Simulation summary

Within transition-state theory on rev-vdW-DF2//r²SCAN+rVV10 (no better than guessing on published processes), the initial uptake of tricarbonyl(trimethylenemethane)ruthenium after the inhibitor (dimethylamino)trimethylsilane (100 Pa; a full layer wherever it stays) on bare Co(0001) vs. a-SiO2 (4.1 OH/nm²) (precursor pressure at the surface 10 Pa) (remark: this method missed its lab check on sticking probabilities; first steps on ideal surfaces, not a film's selectivity; one patch of a glass that a learned potential made; the limits are for a further step that takes 1 s or no time; the reference surface relaxed to a lower form; the slab has a lower form; this approach missed its lab check on selectivity; uptake on Co(0001) is rough; uptake on SiO2 is rough) is found to have a log10 uptake-rate ratio, Co(0001) over SiO2, at 150 °C (lower bound) of 31.8, a log10 uptake-rate ratio, Co(0001) over SiO2, at 250 °C (lower bound) of 30.7, an upper limit of the log10 uptake-rate ratio Co(0001)/SiO2 at 150 °C of 37.1 and an upper limit of the log10 uptake-rate ratio Co(0001)/SiO2 at 250 °C of 36.2.